With HSE06-D3(BJ)//r2SCAN+rVV10 with a CCSD(T) cluster correction, we obtain for the etch step (*O)3SiF + CF4(g) → (*O)2SiF2 + *OCF3 (CF4 breaking the Si-O back bond) on amorphous SiO2 with an areal fluorine density of 4.1 atoms/nm² (at the Si that starts bonded to F at 1.56, O at 1.61, O at 1.62 and O at 1.64 Å, whose 1.64 Å bond breaks, 1.45 nm² cell) (remark: r2SCAN+rVV10 missed its lab check on barriers; one patch of a glass that a learned potential made; one site of one small amorphous model; the surface is metastable, as it has a lower form) an Ea (from the adsorbed state) of 3.74 eV, an ETS (relative to separated reactants) of 3.50 eV, a backward barrier of 4.82 eV and an overall Ea (max. rise from any state to a later state) of 3.74 eV.